{"formula": "Pd3In", "sg": "Pm-3m", "case": "(311) surface, 4.8 Å film", "xc": "PBEsol", "electron work function [eV]": 4.71}
{"formula": "orthorhombic Hg7Te8Zn", "sg": "Amm2", "case": "Al on the Hg site (Al(Hg)) (site 2 of 4), 1-in-14 replacement", "xc": "HSE06", "theoretical electronic gap between occupied and empty levels [eV]": 0.000}
{"formula": "rhombohedral N4PbSi3Ti8", "sg": "R-3m", "xc": "HISS", "DOS within ~0.4 eV of EF [states/eV per atom]": 0.491}
{"formula": "In12C2PN3", "sg": "P1", "xc": "HSE06", "DOS within ~0.4 eV of EF [states/eV per atom]": 0.203}
{"formula": "tetragonal Ba5CaMg4", "sg": "P4/mmm", "case": "(101) facet, 16.7 Å slab", "xc": "r²SCAN+SOC", "electron work function [eV]": 2.68}
{"formula": "orthorhombic CoO3Yb", "case": "(100) facet, 10.8 Å slab", "xc": "PBEsol", "specific surface energy [J/m^2]": 1.74}
{"formula": "cubic AlSe8W4", "sg": "F-43m", "case": "Br on the Se site (Br(Se)) (4-fold site), 1-in-16 replacement", "xc": "MACE-MPA-0 (machine-learned potential)", "substitution energy [eV]": 0.89}
{"formula": "ZnMoO4", "sg": "C2/c", "xc": "rVV10", "theoretical band gap [eV]": 2.54, "lab value": "ZnMoO4 (wolframite, P2/c): band gap 3.22 eV"}
{"formula": "MgO", "sg": "Fm-3m", "case": "Ni substituting for Mg, 1 in 27", "xc": "HSE06", "remark": "doubtful: it includes the strain energy of another functional's geometry", "substitution energy [eV]": 2.56}
{"formula": "CoAgCu2", "sg": "R3m", "case": "(11-20) surface, 7.8 Å film", "xc": "HSE06", "theoretical band gap [eV]": 0.00}
{"formula": "tetragonal AlGe2Pt7", "sg": "I4/mmm", "xc": "r²SCAN+D3(BJ)-ATM", "DOS within ~0.2 eV of EF [states/eV per atom]": 0.416}
{"formula": "monoclinic AgMg6Pt5", "sg": "P2/m", "xc": "PET-OMAD-S (machine-learned potential)", "remark": "without LO-TO splitting", "ω_max(Γ) [cm^-1]": 352}
{"formula": "tetragonal BiCuPd6", "sg": "P4/mmm", "case": "neutral Pd-on-Bi antisite (Pd(Bi)), 32-atom cell, μi = μi(pure element)", "xc": "LDA", "remark": "doubtful: it includes the strain energy of another functional's geometry", "formation energy [eV]": 1.41}
{"formula": "PdSc2Si2", "case": "slab model of the (100) surface, approximately 13 Å thick, indexed in the unit cell of the ordered structure", "xc": "PBEsol", "DOS within ~0.2 eV of EF [states/eV per atom]": 0.641}
{"formula": "orthorhombic Au2Co3Mn2NNi", "sg": "Fmm2", "xc": "r2SCAN", "remark": "doubtful: it includes the strain energy of another functional's geometry", "mixing energy relative to Mn2Ni4Au2N and Mn2Co4Au2N in the I4/mmm structure [meV/atom]": 1.136}
{"formula": "orthorhombic As2CaPd", "sg": "Cmcm", "xc": "MS-B86bl", "theoretical band gap [eV]": 0.00}
{"formula": "tetragonal Cu3Pt4Sn", "sg": "I4/mmm", "case": "(100) facet, 6.0 Å slab", "xc": "HSE06", "remark": "doubtful: it includes the strain energy of another functional's geometry", "specific surface energy [J/m^2]": 1.68}
{"formula": "trigonal Hf4Se6Te4Zr", "sg": "P3m1", "case": "As on the Te site (As(Te)) (site 2 of 4), 1-in-12 replacement", "xc": "HSE06+D3(BJ)", "remark": "doubtful: it includes the strain energy of another functional's geometry", "substitution energy [eV]": 1.29}
{"formula": "Ag2MnAlS4", "sg": "C2", "xc": "PBEsol", "DOS within ~0.4 eV of EF [states/eV per atom]": 0.320, "spin polarization near the Fermi level [%]": 97.98, "highest spin moment of any atom [μ_B]": 3.467}
{"formula": "orthorhombic ReSe8TaW2", "sg": "Pmm2", "xc": "HSE06+D3(BJ)", "atomic volume [Å3/atom]": 18.9}
{"formula": "Al2BP2As", "sg": "P3m1", "case": "Pb substituting for Al (site 4 of 4), 1 in 16", "xc": "HSE06", "substitution energy [eV]": 3.34}
{"formula": "orthorhombic Cd5Se2Te3", "sg": "Imm2", "case": "(100) facet, 9.0 Å slab", "xc": "bond-order (force field)", "specific surface energy [J/m^2]": 0.63}
{"formula": "SnGeO3", "sg": "P21/c", "case": "sheet, 1 layer", "xc": "HSE06", "theoretical lowest direct bandgap [eV]": 3.395, "reciprocal of the direction-averaged inverse hole effective mass [mₑ]": 0.936}
{"formula": "cubic F6MgMnRb2", "sg": "Fm-3m", "case": "neutral interstitial Li atom (Li(i)), 40-atom supercell", "xc": "MS-PBEl", "net μ_spin per cell [μ_B]": 19.07, "highest spin moment of any atom [μ_B]": 4.441}